DFT results

According to RPBE//r2SCAN+rVV10, the etch step H(g) → H (on the site's neighbour Si), with none of the surface's bonds parted (the first reaction of H• near the Si-Si back bond of (*Si)2SiCl2; once the site has reacted with 1 Cl2) on Si0.5Ge0.5(100)-(2×1), with one Cl on each dimer atom (near the site: one Si that starts bonded to Si at 2.33, Si at 2.35, Si at 2.35 and Ge at 2.41 Å, 1.22 nm² cell) (remark: not checked against measurements; includes the strain of a crowded layer; one random arrangement of the alloy) has a reactant adsorption energy (negative if bound) of 0.07 eV and a reaction energy from separated reactants to product of -0.66 eV.

At the HSE06-D3(BJ)//r2SCAN+rVV10 with a ωB97M-V cluster correction level, the reaction Si-N-H* + AlCl3 → Si-N-AlCl2* + HCl (next cycle's ligand exchange; following N-H* + SiCl4 → N-SiCl3* + HCl and then N-SiCl3* + NH3 → N-SiCl2(NH2)* + HCl and then N-SiCl2(NH2)* + NH3 → N-SiCl(NH2)2* + HCl and then N-SiCl(NH2)2* + NH3 → N-Si(NH2)3* + HCl; the grafted Si is bonded to one NH of the surface) on β-Si$_{3}$N$_{4}$(0001) surface with 6.0 NH$_{2}$/nm² and 6.0 NH/nm² (calculated in a cell of 1.50 square nanometers) (remark: not checked against measurements) shows a reactant adsorption energy (negative if bound) of -2.52 eV, an E$_{rxn}$ (non-interacting reactants to non-interacting products) of -1.45 eV, a reaction energy from isolated reactants to adsorbed products (before desorption) of -1.72 eV and a desorption energy of the gas-phase product of 0.27 eV.

According to HSE06-D3(BJ)//r2SCAN+rVV10, the reaction O-H* + SbCl3 → O-SbCl2* + HCl (first ligand exchange) on hydroxylated α-Al2O3(0001), with 15.3 bridging OH per nm² (1.37 nm² cell) (remark: not checked against measurements) has an adsorption energy before reaction (negative if bound) of -1.17 eV, a reaction energy with both reactants and products at infinite separation of -0.39 eV, a reaction energy from separated reactants to separated products, best site found of -0.67 eV, a reaction energy from separated reactants to adsorbed products, before desorption of -0.83 eV and a desorption energy of the gaseous product of 0.44 eV.

According to HSE06-D3(BJ)//r2SCAN+rVV10, the etch step (*Si)(*SiH)2SiI + I(g) → (*SiH)2SiI2 + *Si• (I• breaking the Si-Si back bond) on Si(110) with one H bonded to every outermost Si atom (simulation cell with a 1.25 nm² cross-section parallel to the surface) (remark: not checked against measurements; without the halogen atom's spin-orbit coupling) has an adsorption energy before reaction (negative if bound) of -0.58 eV and a reaction energy from the separated reactants to the product of -0.46 eV.

At the HSE06-D3(BJ)//r2SCAN+rVV10 level, the etch step (*Ge)SiH3 + HCl(g) → *GeH + SiH3Cl(g) (HCl breaking the last Si-Ge back bond) on hydrogen-terminated germanium (111) with one Ge-H bond per top-layer atom (computational cell spanning 1.25 nm² in the surface plane) (remark: not checked against measurements) shows a reactant adsorption energy (negative if bound) of -0.20 eV, an E$_{rxn}$ (non-interacting products minus non-interacting reactants) of -0.30 eV, a reaction energy from separated reactants to adsorbed products of -0.60 eV and a desorption energy of the gas-phase product of 0.30 eV.

At the r2SCAN+rVV10 level, the reaction As(CH3)3(g) → As(CH3)2* + CH3* (dissociative adsorption) at the two atoms of one dimer (bare As and bare As) on clean GaAs(001)-c(4×4)β surface (the block's central dimer, A$_{cell}$ = 1.28 nm²) (remark: not checked against measurements) shows an adsorption energy before reaction (negative if bound) of -0.56 eV and a product energy referenced to the separated reactants, at the energetically preferred site found of -0.65 eV.

According to RPBE//r2SCAN+rVV10, the reaction In(CH3)3(g) → In(CH3)2* + CH3* (dissociative adsorption; In(CH3)2 goes to the N atom and CH3 to the In atom) at two top atoms that face each other across a trough (bare In and bare N) on unpassivated clean InN(10$\bar{1}$0) surface (cell cross-section 1.61 nm² parallel to the surface) (remark: not checked against measurements) has an adsorption energy before reaction (negative if bound) of -0.46 eV and a reaction energy relative to the separated reactants of -0.91 eV.

At the rev-vdW-DF2//r2SCAN+rVV10 level, the etch step SF6(g) → 3 F (each on 1 Ni) + SF3 (near the surface, with no covalent bond to it), where the SF3 is held as a cation (SF6 breaking its S-F bond) on bare Ni(111) (0.83 nm² cell) (remark: not checked against measurements) shows an adsorption energy before reaction (negative if bound) of -0.18 eV and a reaction energy from the separated reactants to the product of -1.90 eV.

At the rev-vdW-DF2//r2SCAN+rVV10 level, the etch step CH3F(g) → CH3 (on 1 As) + F (on 1 Ga) (CH3F breaking its C-F bond) on bare (110)-oriented In$_{0.5}$Ga$_{0.5}$As substrate (computational cell spanning 1.46 nm² in the surface plane) (remark: not checked against measurements; the alloy is an ordered stand-in) shows a reactant adsorption energy (negative if bound) of -0.36 eV and a reaction energy from separated reactants to product of -1.36 eV.

At the r2SCAN+rVV10 level, the etch step (*O)3Si(OH) + HF(g) → (*O)2SiF(OH) + *OH (HF breaking the Si-O back bond) on amorphous SiO2 with 1.4 free OH per nm² (at the Si that starts bonded to O at 1.62, O at 1.63, O at 1.65 and O at 1.66 Å, whose 1.66 Å bond breaks, 1.45 nm² cell) (remark: not checked against measurements; one patch of a glass that a learned potential made; one site of one small amorphous model; the surface is metastable, as it has a lower form) shows a reactant adsorption energy (negative if bound) of -0.49 eV.

At the RPBE//r2SCAN+rVV10 level, the reaction Ga(CH3)3(g) → Ga(CH3)2* + CH3* (dissociative adsorption; Ga(CH3)2 goes to the P atom and CH3 to the Ga atom) at two bonded surface atoms (bare Ga and bare P) on unpassivated clean In$_{0.5}$Ga$_{0.5}$P(110) surface (cell cross-section 1.36 nm² parallel to the surface) (remark: not checked against measurements; one random arrangement of the alloy) shows an adsorption energy before reaction (negative if bound) of 0.05 eV.

At the r2SCAN+rVV10 level, the reaction O-H* + InEt3 → O-InEt2* + C2H6 (first ligand exchange) on a-InGaZnO$_{4}$ slab with a surface OH concentration of 6.9 per nm² (calculated in a cell of 1.16 square nanometers) (remark: not checked against measurements; one patch of a glass that a learned potential made) shows a reactant adsorption energy (negative if bound) of -1.57 eV, an E$_{rxn}$ (non-interacting reactants to non-interacting products) of -2.42 eV, an overall reaction energy at the most favourable site found (isolated reactants → isolated products) of -2.51 eV, a reaction energy from isolated reactants to adsorbed products (before desorption) of -2.77 eV and a desorption energy of the gas-phase product of 0.35 eV.

According to ωB97M-V//r2SCAN+rVV10, the ligand transfer O* + COF2 → O-COF* + F*, which hands F to a top Y atom (originally bonded to 5 O) on clean Y$_{2}$O$_{3}$(111) slab with the bixbyite structure (simulation cell with a 1.94 nm² cross-section parallel to the surface) (remark: not checked against measurements) has an adsorption energy before reaction (negative if bound) of -2.22 eV and a reaction energy from the separated reactants to the product of -2.89 eV.

At the RPBE//r2SCAN+rVV10 level, the ligand transfer F* + SiBr4 → Br* + SiFBr3, which hands Br to a top Zr atom (originally bonded to 5 F and 3 O) on fluorinated monoclinic ZrO2(-111), with 18.0 F per nm² (1.33 nm² cell) (remark: not checked against measurements; the starting site has a lower form; the surface is metastable, as it has a lower form) shows an adsorption energy before reaction (negative if bound) of 0.39 eV, a reaction energy from the separated reactants to the adsorbed products, before desorption of 1.44 eV and an overall reaction energy for the lowest-energy surface structure found, separated reactants to separated products of 0.15 eV.

According to r2SCAN+rVV10, the reaction Zn(C2H5)2(g) → ZnC2H5* + C2H5* (dissociative adsorption; ZnC2H5 goes to the Sb atom and C2H5 to the In atom) at two bonded surface atoms (bare In and bare Sb) on unpassivated clean InSb(110) surface (cell cross-section 1.80 nm² parallel to the surface) (remark: not checked against measurements) has an adsorption energy before reaction (negative if bound) of -0.92 eV and a reaction energy relative to the separated reactants of -1.03 eV.

At the RPBE//r2SCAN+rVV10 level, the reaction HfCl4 → HfCl3* + Cl* (dissociative adsorption) on non-crystalline HfO$_{2}$ with an adsorbate-free surface (calculated in a cell of 1.19 square nanometers) (remark: not checked against measurements; includes a rearrangement of the surface; one patch of a glass that a learned potential made) shows a reactant adsorption energy (negative if bound) of -1.51 eV.

According to rev-vdW-DF2//r2SCAN+rVV10, the reaction H2(g) + C2H5* → H* + C2H6(g) (exchange with a surface group; the molecule's H atom bonds to the surface group's C atom, and the rest of the molecule stays on the surface) at a surface Al atom on (11$\bar{2}$0) surface of AlN, otherwise clean (with H bonded to a neighboring N, cell area 1.07 nm²) (remark: not checked against measurements) has a reactant adsorption energy (negative if bound) of -0.16 eV and an E$_{rxn}$ (non-interacting reactants to non-interacting products) of -0.18 eV.

At the rev-vdW-DF2//r2SCAN+rVV10 level, the etch step *NH + HF(g) → F (on 1 Mo) + *NH-H (HF splitting its H-F bond; once the site has reacted with 1 HF) on bare beta-Mo$_{2}$N(001) (simulation cell with a 1.44 nm² cross-section parallel to the surface) (remark: not checked against measurements; its electronic state is in doubt; r2SCAN+rVV10's magnetism here may be an artefact; the surface is metastable, as it has a lower form) shows an adsorption energy before reaction (negative if bound) of -0.79 eV and a reaction energy from the separated reactants to the product of -1.33 eV.

According to RPBE//r2SCAN+rVV10, the reaction AlHMe2 → AlMe2* + H* (dissociative adsorption) on bare Al(111) (1.10 nm² cell) (remark: not checked against measurements) has an adsorption energy before reaction (negative if bound) of -0.50 eV and a reaction energy relative to the separated reactants of 0.09 eV.

At the r2SCAN+rVV10 level, the etch step (*C)2(*CH)CH + HF(g) → (*C)(*CH)CHF + *CH (HF breaking the C-C back bond) on diamond(100)(2×1) with a single H on every dimer atom (computational cell spanning 1.01 nm² in the surface plane) (remark: not checked against measurements) shows a reactant adsorption energy (negative if bound) of -0.14 eV and a reaction energy from separated reactants to product of 3.33 eV.

According to HSE06-D3(BJ)//r2SCAN+rVV10, the ligand transfer F* + Si(CH3)4 → CH3* + SiF(CH3)3, which hands CH3 to a top Li atom (originally bonded to 5 F) on LiF(100) (simulation cell with a 1.18 nm² cross-section parallel to the surface) (remark: not checked against measurements) has an adsorption energy before reaction (negative if bound) of -0.51 eV, an energy of the separated products relative to the separated reactants of 1.90 eV and a reaction energy from the separated reactants to the adsorbed products, before desorption of 2.39 eV.

According to rev-vdW-DF2//r2SCAN+rVV10, the reaction N2H4(g) + Cl* → N2H3* + HCl(g) (exchange with a surface group; the molecule's H atom bonds to the surface group's Cl atom, and the rest of the molecule stays on the surface) at a surface Ga atom on otherwise H-covered GaN(0001) (H on three top atoms in four, a neighbouring Ga bears H, 1.05 nm² cell) (remark: not checked against measurements) has an adsorption energy before reaction (negative if bound) of -2.24 eV and a reaction energy with both reactants and products at infinite separation of -0.12 eV.

According to RPBE//r2SCAN+rVV10, the ligand transfer F* + AlCl2(CH3) → Cl* + AlFCl(CH3), which hands Cl to a top Al atom (originally bonded to 4 F and 2 O) on amorphous AlOF (1.39 nm² cell) (remark: not checked against measurements; one site of one small amorphous model; the starting site has a lower form) has an adsorption energy before reaction (negative if bound) of -0.44 eV, an energy of the separated products relative to the separated reactants of 0.20 eV, a reaction energy from the separated reactants to the adsorbed products, before desorption of 0.29 eV and a product desorption energy of -0.09 eV.

According to rev-vdW-DF2//r2SCAN+rVV10, the reaction B2H6(g) → BH3* + BH3(g) (dissociative adsorption; one BH3 stays on the Ga atom) at the two atoms of one dimer (bare Ge and bare Ga) on otherwise hydrogen-terminated Ge(001) 2x1 surface (cell cross-section 2.56 nm² parallel to the surface) (remark: not checked against measurements) has an adsorption energy before reaction (negative if bound) of -0.31 eV and a reaction energy with both reactants and products at infinite separation of 0.73 eV.

At the rev-vdW-DF2//r2SCAN+rVV10 level, the ligand transfer F* + Ga(NMe2)3 → NMe2* + GaF(NMe2)2, which hands NMe2 to the added Al atom (originally bonded to 5 F) on α-AlF$_{3}$(01$\bar{1}$2) with one extra AlF$_{3}$ formula unit (simulation cell with a 1.92 nm² cross-section parallel to the surface) (remark: not checked against measurements) shows an adsorption energy before reaction (negative if bound) of -1.95 eV, a reaction energy from the separated reactants to the adsorbed products, before desorption of -1.97 eV and an overall reaction energy for the lowest-energy surface structure found, separated reactants to separated products of -0.37 eV.

At the RPBE//r2SCAN+rVV10 level, the reaction O-H* + AlCl3 → O-AlCl2* + HCl (first ligand exchange) on hydroxylated bixbyite In$_{2}$O$_{3}$(111) with 3.4×10¹⁴ cm⁻² bridging OH groups (cell cross-section 1.78 nm² parallel to the surface) (remark: not checked against measurements) shows an adsorption energy before reaction (negative if bound) of -1.75 eV, a reaction energy with both reactants and products at infinite separation of -0.64 eV, a reaction energy from separated reactants to separated products, best site found of -1.13 eV, a reaction energy from separated reactants to adsorbed products, before desorption of -0.72 eV and a desorption energy of the gaseous product of 0.08 eV.

At the rev-vdW-DF2//r2SCAN+rVV10 level, the reaction SiH3(NiPr2) → SiH3* + NiPr2* (dissociative adsorption) on bare rutile TiO$_{2}$(110) (cell cross-section 1.15 nm² parallel to the surface) (remark: not checked against measurements; sensitive to the slab's thickness) shows an adsorption energy before reaction (negative if bound) of -0.88 eV, a reaction energy relative to the separated reactants of -1.40 eV and a product energy referenced to the separated reactants, at the energetically preferred site found of -1.59 eV.